First-principles data

Fe/Ag(111) (single adatom, B step, triangular microfacet)
functional: transition-state theory on PBEsol with r2SCAN+rVV10's prefactor
remark: the same calculation in r2SCAN+rVV10 missed its lab check on barriers
rate per path of descending the step by a hop (25 °C): 610 s⁻¹
rate per path of descending the step by a hop (100 °C): 52000 s⁻¹
rate per path of descending the step by a hop (250 °C): 8.4e+06 s⁻¹
rate per path of descending the step by a hop (400 °C): 1.4e+08 s⁻¹